Calculated properties

WTiV2O8 (Cm); PBEsol; magnetization M: 0.28 μB per atom
VPd4Au3 (Fmmm), biaxial ε_∥ = -3%, (001) plane; PBEsol; magnetization M: 0.00 μB per atom
FePt3 (P4/mmm); PBEsol+SOC; magnetization M: 0.00 μB per atom [measured: FePt3 (disordered fcc, Fm-3m): saturation moment per atom = 1 μB (disordered by cold working, low temperature)]
Y2Mo2O7 pyrochlore, ε_[001] = -0.8%, uniaxial; HSE06; magnetization M: 0.36 μB per atom